| Formula | Space group | Functional | Result |
|---|---|---|---|
| FeGaAs2 | #122 | r2SCAN, averaged at 300 K | average effective mass of holes 0.82 mₑ |
| Sn3O4 | #12 | r2SCAN, averaged at 300 K | average effective mass of holes 0.75 mₑ |
| kesterite-type Cu2ZnGeSe4 | - | r2SCAN, averaged at 300 K | average effective mass of holes 0.61 mₑ |
| In2AsSeBr | #156 | a calculation of effective masses (r2SCAN on HSE06's structure, without spin-orbit coupling) | average effective mass of holes 0.96 mₑ; electron density-of-states effective mass 0.15 mₑ; electron effective mass in the lightest direction 0.13 mₑ; heaviest principal electron mass 0.25 mₑ; interband spacing to the next-higher band at the electron band edge 1.52 eV; valence-band DOS effective mass 3.01 mₑ |
| Te2Cl | Pnma | r2SCAN+rVV10, averaged at 300 K | average effective mass of holes 0.35 mₑ |
| CaSnN2 | #33 | r2SCAN, averaged at 300 K | average effective mass of holes 1.76 mₑ |
| Ba2Cd2SbAs2 | C2/m | r2SCAN+rVV10, averaged at 300 K | average effective mass of holes 0.36 mₑ |
| InBr | #225 | r2SCAN+rVV10, averaged at 300 K | average effective mass of holes 0.29 mₑ |
| MgSb2O6 | P-31m | a calculation of effective masses (r2SCAN on HSE06's structure, without spin-orbit coupling) | average effective mass of holes 3.86 mₑ; electron density-of-states effective mass 0.34 mₑ; electron effective mass in the lightest direction 0.32 mₑ; heaviest principal electron mass 0.41 mₑ; interband spacing to the next-higher band at the electron band edge 3.47 eV; valence-band DOS effective mass 10.19 mₑ |
| Hg3InSe4Br | #1 | r2SCAN+rVV10, averaged at 300 K | average effective mass of holes 0.41 mₑ |
| CaMgZn4As4 | P-3m1 | r2SCAN, averaged at 300 K | average effective mass of holes 0.58 mₑ |
| monoclinic BaBiO3 | #12 | a calculation of effective masses (r2SCAN on HSE06's structure, without spin-orbit coupling) | average effective mass of holes 0.69 mₑ; electron density-of-states effective mass 0.32 mₑ; electron effective mass in the lightest direction 0.18 mₑ; heaviest principal electron mass 0.37 mₑ; interband spacing to the next-higher band at the electron band edge 4.27 eV; valence-band DOS effective mass 3.76 mₑ |
| Rb2MnCl6 | #225 | r2SCAN+U+rVV10, averaged at 300 K | average effective mass of holes 1.98 mₑ |
| Cs2InCrI6 | #225 | r2SCAN, averaged at 300 K | average effective mass of holes 0.31 mₑ |
| LiSi6S | #166 | r2SCAN+rVV10, without spin-orbit coupling, averaged at 300 K | average effective mass of holes 0.41 mₑ |
| RbAu3S2 | P-3m1 | r2SCAN+rVV10, averaged at 300 K | average effective mass of holes 0.51 mₑ |
| PbHfO3 | #161 | r2SCAN, averaged at 300 K | average effective mass of holes 1.04 mₑ |
| Li2Sn2O5 | #12 | r2SCAN, averaged at 300 K | average effective mass of holes 3.62 mₑ |
| Ca5Sb2O2 | Pbam | r2SCAN, without spin-orbit coupling, averaged at 300 K | average effective mass of holes 0.32 mₑ |
| LaTeCl | #62 | a calculation of effective masses (r2SCAN on HSE06+D3's structure, without spin-orbit coupling) | average effective mass of holes 0.86 mₑ; electron density-of-states effective mass 0.51 mₑ; electron effective mass in the lightest direction 0.41 mₑ; heaviest principal electron mass 0.71 mₑ; interband spacing to the next-higher band at the electron band edge 0.96 eV; valence-band DOS effective mass 1.02 mₑ |
| Cu3Ga7S12 | #81 | a calculation of effective masses (r2SCAN on HSE06+D3's structure, without spin-orbit coupling) | average effective mass of holes 1.25 mₑ; electron density-of-states effective mass 0.23 mₑ; electron effective mass in the lightest direction 0.24 mₑ; heaviest principal electron mass 0.25 mₑ; interband spacing to the next-higher band at the electron band edge 0.83 eV; valence-band DOS effective mass 2.86 mₑ |
| YCuTe2 | #186 | a calculation of effective masses (r2SCAN on HSE06's structure, without spin-orbit coupling) | average effective mass of holes 0.548 mₑ; electron density-of-states effective mass 1.872 mₑ; electron effective mass in the lightest direction 0.50 mₑ; heaviest principal electron mass 1.06 mₑ; interband spacing to the next-higher band at the electron band edge 0.13 eV; valence-band DOS effective mass 1.103 mₑ |
| LiCrS2 | I41/amd | r2SCAN, averaged at 300 K | average effective mass of holes 0.92 mₑ |
| Ac2ZnO4 | I4/mmm | r2SCAN, averaged at 300 K | average effective mass of holes 0.71 mₑ |